Simulation summary

compound  symmetry  case  experiment  method  result
In4Sb3P  P-43m  -  -  DFT (LDA)  lattice constant a 6.293 Å; calculated density 5.700 g/cm³; ⟨d_NN⟩ 2.655 Å; shortest Sb–neighbor distance in the first coordination shell 2.776 Å; largest Sb–ligand distance in the first coordination shell 2.776 Å
Cr2S3 (chromium(III) sulfide)  R-3  -  a = 5.937, c = 16.698 Å (β (hR10)), density = 3.92 g/cm³ (rhombohedral, theoretical density)  DFT (LDA)  lattice constant a 5.673 Å; c 15.96 Å; calculated density 4.484 g/cm³; ⟨d_NN⟩ 2.304 Å; shortest Cr–neighbor distance in the first coordination shell 2.302 Å; largest Cr–ligand distance in the first coordination shell 2.341 Å
Au  Fm-3m  -  a = 4.07 Å (face-centered cubic, 293 K, printed as angstrom, possibly old kX scale), density = 19.3 g/cm³ (fc cubic, 293 K)  DFT (PBEsol)  lattice constant a 4.080 Å; calculated density 19.27 g/cm³; ⟨d_NN⟩ 2.885 Å
BiSbO4 (bismuth antimonate)  Cmmm  +1.6% uniaxial deformation along [010]  -  DFT (PBE)  lattice constant a 7.199 Å; unit cell dimension b 7.553 Å; c 3.298 Å; calculated density 7.311 g/cm³; ⟨d_NN⟩ 2.074 Å; shortest Sb–neighbor distance in the first coordination shell 1.976 Å